With SevenNet-l3i5 (machine-learned potential), we obtain for a two-dimensional structure of Sn4S4Te3Se a formation energy per atom of -0.26 eV/atom.
With WC, we obtain for RuNiPtAl3 (C2/m) (remark: doubtful: it includes the strain energy of another functional's geometry) a formation energy per atom of -0.78 eV/atom.
Calculations on Hf2Ta2NbC5 (R-3m, #166) with PBEsol yield a formation energy per atom of -0.83 eV/atom.
With r²SCAN+rVV10, we obtain for In2SiS (R3m) (remark: doubtful: it includes the strain energy of another functional's geometry) a formation energy per atom of -0.19 eV/atom.
Calculations on Ti2GeSi3 (C2, #5) with r²SCAN (remark: doubtful: it includes the strain energy of another functional's geometry) yield a formation energy per atom of -0.48 eV/atom.
With PBE, we obtain for Ag11CuSn4 (Pmm2, #25) a formation energy per atom of -0.01 eV/atom.
With SCAN, we obtain for CdTeMoO6 (P-42_1m, #113) (remark: doubtful: it includes the strain energy of another functional's geometry) a formation energy per atom of -1.70 eV/atom.
With LDA, we obtain for a two-dimensional structure of NbS2Cl2 (C2/m, #12) (1 layer) (remark: doubtful: it includes the strain energy of another functional's geometry) a formation energy per atom of -1.22 eV/atom.
With PBE, we obtain for a two-dimensional structure of Pt2STe (R3m, #160) (1 layer) (remark: doubtful: it includes the strain energy of another functional's geometry) a formation energy per atom of -0.23 eV/atom.
With vdW-DF2, we obtain for a two-dimensional structure of Cr2IBr5 (remark: doubtful: it includes the strain energy of another functional's geometry) a formation energy per atom of -1.02 eV/atom.
Calculations on FeCo3 (Pm-3m, #221) with r²SCAN yield a formation energy per atom of -0.04 eV/atom.
With LDA, we obtain for Ta3Nb3P2N4 (P1) (remark: doubtful: it includes the strain energy of another functional's geometry) a formation energy per atom of -1.07 eV/atom.
With SevenNet-l3i5 (machine-learned potential), we obtain for MgSnSTe (R3m, #160) a formation energy per atom of -0.66 eV/atom.
With PBE, we obtain for HfZr3 (Imm2) a formation energy per atom of 0.00 eV/atom.
With TPSS, we obtain for cubic Li3Sb (remark: doubtful: it includes the strain energy of another functional's geometry) a formation energy per atom of -0.68 eV/atom.
With PBE, we obtain for NbMoGe2Si2 (Pm) a formation energy per atom of -0.31 eV/atom.
Calculations on WMoS2Te2 (Pm) with LDA (remark: doubtful: it includes the strain energy of another functional's geometry) yield a formation energy per atom of -0.60 eV/atom.
With MACE-MPA-0 (machine-learned potential), we obtain for Hf3CoPd2Ge3 (Amm2, #38) a formation energy per atom of -0.75 eV/atom.
With PET-OMat-S (machine-learned potential), we obtain for MoReS4 (Pmmn, #59) (remark: doubtful: it includes the strain energy of another functional's geometry) a formation energy per atom of -0.60 eV/atom.
Calculations on TaWMo (Fmm2) with PBE (remark: doubtful: it includes the strain energy of another functional's geometry) yield a formation energy per atom of -0.05 eV/atom.
With PBEsol, we obtain for 1T-TiSe2 (P-3m1) (remark: doubtful: it includes the strain energy of another functional's geometry) a formation energy per atom of -1.13 eV/atom.
With PET-OMat-S+D3(BJ) (machine-learned potential), we obtain for a two-dimensional structure of Bi5SbSeTe8 (Cm, #8) (1 layer) a formation energy per atom of -0.15 eV/atom.
With MACE-MPA-0 (machine-learned potential), we obtain for ScInGaAlN4 (P2/m, #10) a formation energy per atom of -0.68 eV/atom.
With LDA, we obtain for Ga2NAs (R3m, #160) (remark: doubtful: it includes the strain energy of another functional's geometry) a formation energy per atom of -0.20 eV/atom.